DFT results

Sr2Mg17 (R-3m); r2SCAN; formation enthalpy: -0.05 eV/atom